P-4m2 CdZnTe<sub>2</sub> (112) [zincblende (110)] on top of I-42d AgGaTe<sub>2</sub> (110), coincidence cell 2 by r²SCAN+rVV10 -> work of separation 0.75 J/m², shortest distance across 2.61 Å, interface dipole -0.06 eV
I4/mmm Tb<sub>2</sub>O<sub>2</sub>Te (102) on top of P4/nmm SnO (001) by r²SCAN+rVV10 -> work of separation 0.45 J/m², shortest distance across 3.16 Å, interface dipole -0.48 eV
I4/mmm MoSi<sub>2</sub> (001) on top of I4/mmm Rb<sub>2</sub>HgO<sub>2</sub> (001) by r²SCAN+rVV10 (remark: this method failed a lab check: work of separation) -> work of separation 0.30 J/m²
interface between NiSi<sub>2</sub> and Si (111), with Ge segregation by r²SCAN with HSE06 band edges (remark: this method failed its lab check) -> electron barrier 0.59 eV, hole barrier 0.53 eV